Task: estimate the DFT (LDA) result for Ni₂CrSe₄ (P-42m, tetragonal) (remark: doubtful: it includes the strain energy of another functional's geometry).
Answer: ΔH_f -0.3 eV atom⁻¹